Simulation summary

crystal & space group & system & functional & result \\
\hline
triclinic SiAsS & P-1, No. 2 & under uniaxial strain of +2.4% in the [100] direction & rev-vdW-DF2 & ΔE vs. the undeformed cell 0.956 meV atom⁻¹; applied uniaxial stress (σ > 0 for tension) 0.534 GPa \\
monoclinic Ba$_2$Fe$_2$Rh$_2$As$_3$P & C2, No. 5 & - & r2SCAN & mean distance between the phosphorus site and the 4 closest atoms 2.255 angstrom \\